Computed values

| Compound | Space group | Case | Theory | Remark | Result |
|---|---|---|---|---|---|
| alpha-Al2O3 | R-3c | Mg on Al's site next to Si on Al's site | r2SCAN meta-GGA | - | metastable transition level above valence band (0/-1) 7.16 eV; metastable transition level above valence band (-1/-2) 6.02 eV |
| alpha-quartz SiO2 | - | Zr–As defect pair (ZrSi–AsSi) | HSE06 hybrid DFT | the host may rearrange around As_Si–Zr_Si(-1) | metastable transition level above valence band (0/-1) 3.70 eV; metastable transition level below conduction band (0/-1) 4.08 eV |